DFT results

We ran DFT (r2SCAN) on La4GaSn3 [Pmm2, orthorhombic] and found that its maximum spin moment within an atomic sphere is 0.18 μ_B.
We ran DFT (r2SCAN) on Gd4Co3Ga16 [P4/mmm, tetragonal] and found that its maximum spin moment within an atomic sphere is 7.09 μ_B, its avg. spin splitting (VBM − 1 eV to VBM) is 0.046 eV, its mean spin-splitting energy over the first 1 eV of the unoccupied bands is 0.054 eV, its maximum current spin polarization is 9 % and its energy of the lowest competing magnetic order relative to the lowest altermagnetic order is 0.5 meV per magnetic atom.
We ran DFT (r2SCAN) on Ca2Mn2O2SeS [Cm, monoclinic] and found that its maximum spin moment within an atomic sphere is 3.75 μ_B.
When Y6NiTe2 [P-62m, hexagonal] is calculated with r2SCAN+rVV10, the maximum spin moment within an atomic sphere is 0.21 μ_B.
We ran r2SCAN+rVV10 on KNiPuSe3 [P21/m, monoclinic] and found that its maximum spin moment within an atomic sphere is 4.51 μ_B.
When Fe2RhPt [P4/mmm, tetragonal] is calculated with DFT (r2SCAN), the maximum spin moment within an atomic sphere is 3.35 μ_B and the energy of the lowest competing magnetic order relative to the lowest altermagnetic order is -211 meV per magnetic atom.
When MnAuTe2 [R-3m, rhombohedral] is calculated with r2SCAN+rVV10, the maximum spin moment within an atomic sphere is 4.06 μ_B.
We ran r2SCAN+U on Zn2FeWO6 [P21/c, monoclinic] and found that its maximum spin moment within an atomic sphere is 3.39 μ_B and its energy of the lowest competing magnetic order relative to the lowest altermagnetic order is -4.6 meV per magnetic atom.
When Nb2FeAl3 [P63/mmc, hexagonal] is calculated with DFT (r2SCAN), the maximum spin moment within an atomic sphere is 2.32 μ_B, the avg. spin splitting (VBM − 1 eV to VBM) is 0.042 eV, the mean spin-splitting energy over the first 1 eV of the unoccupied bands is 0.050 eV, the maximum current spin polarization is 0.0 % and the energy of the lowest competing magnetic order relative to the lowest altermagnetic order is 45 meV per magnetic atom.
We ran DFT (r2SCAN) on Hf4Mn3Co [P2/m, monoclinic] and found that its maximum spin moment within an atomic sphere is 3.41 μ_B.
We ran r2SCAN+U on Mg14MnFeO16 [Pmmm] and found that its maximum spin moment within an atomic sphere is 4.15 μ_B.
We ran r2SCAN+U on Mn3Fe2Sb(PO4)6 [P1, triclinic] and found that its maximum spin moment within an atomic sphere is 3.46 μ_B.
When MnAu4Zn2 [I4/mmm, tetragonal] is calculated with DFT (r2SCAN), the maximum spin moment within an atomic sphere is 4.12 μ_B.
When γ-LiFeO2 [I41/amd] is calculated with r2SCAN+U, the maximum spin moment within an atomic sphere is 3.96 μ_B. In experiments on it, the ordered moment is 4.5 μB (tetragonal, for Fe, 77 K).
When Ti2Cr3Si4 [P21/c, monoclinic] is calculated with DFT (r2SCAN), the maximum spin moment within an atomic sphere is 1.78 μ_B and the energy of the lowest competing magnetic order relative to the lowest altermagnetic order is -45 meV per magnetic atom.
When SrBi4Fe4TiO15 [Cm] is calculated with r2SCAN+U, the maximum spin moment within an atomic sphere is 3.79 μ_B, the avg. spin splitting (VBM − 1 eV to VBM) is 0.018 eV, the mean spin-splitting energy over the first 1 eV of the unoccupied bands is 0.005 eV and the energy of the lowest competing magnetic order relative to the lowest altermagnetic order is 0.3 meV per magnetic atom.
When V6PdGe [Pm-3] is calculated with DFT (r2SCAN), the maximum spin moment within an atomic sphere is 0.85 μ_B.
We ran r2SCAN+U on inverse spinel NiGa2O4 [P4122, tetragonal] and found that its maximum spin moment within an atomic sphere is 1.69 μ_B and its energy of the lowest competing magnetic order relative to the lowest altermagnetic order is -6.1 meV per magnetic atom.
When NbMoO4 [Cmmm, orthorhombic] is calculated with r2SCAN+U, the maximum spin moment within an atomic sphere is 1.70 μ_B.
We ran DFT (r2SCAN) on YCo6Ga6 [Immm, orthorhombic] and found that its maximum spin moment within an atomic sphere is 1.75 μ_B and its energy of the lowest competing magnetic order relative to the lowest altermagnetic order is -89 meV per magnetic atom.
We ran DFT (r2SCAN) on Sc2MgTi [P4/mmm, tetragonal] and found that its maximum spin moment within an atomic sphere is 1.15 μ_B.
We ran DFT (r2SCAN) on Ti2VAl2 [Amm2] and found that its maximum spin moment within an atomic sphere is 1.37 μ_B.
When Zr2TiAuO [P4/mmm, tetragonal] is calculated with DFT (r2SCAN), the maximum spin moment within an atomic sphere is 0.80 μ_B.
We ran r2SCAN+U on Cu2TiF8 [C2/m, monoclinic] and found that its maximum spin moment within an atomic sphere is 0.81 μ_B.
We ran DFT (r2SCAN) on Mn2RuZnN [P4/mmm, tetragonal] and found that its maximum spin moment within an atomic sphere is 3.01 μ_B and its energy of the lowest competing magnetic order relative to the lowest altermagnetic order is -88 meV per magnetic atom.
When NiPdO [P4/mmm, tetragonal] is calculated with DFT (r2SCAN), the maximum spin moment within an atomic sphere is 1.24 μ_B.
When La2Co2In [Cmmm, orthorhombic] is calculated with DFT (r2SCAN), the maximum spin moment within an atomic sphere is 1.61 μ_B.
When SrCuTeO5 [C2/c, monoclinic] is calculated with r2SCAN+U, the maximum spin moment within an atomic sphere is 0.71 μ_B.
When V4Sn2CN [P-3m1, trigonal] is calculated with DFT (r2SCAN), the maximum spin moment within an atomic sphere is 1.23 μ_B.
When EuRhAl4Si2 [P4/mmm, tetragonal] is calculated with DFT (r2SCAN), the maximum spin moment within an atomic sphere is 6.78 μ_B.
We ran r2SCAN+U on Sr3TiMoO7 [Imm2, orthorhombic] and found that its maximum spin moment within an atomic sphere is 1.00 μ_B.
We ran r2SCAN+U on CrTi(PO4)2 [P1, triclinic] and found that its maximum spin moment within an atomic sphere is 3.25 μ_B.